## CrIr (space group P4/mmm, #123)
DFT (PBEsol) results
net magnetization: 0.00 μB per atom

## W2IrPt (space group Pmmm)
DFT (PBEsol) results
calculated bandgap energy: 0.00 eV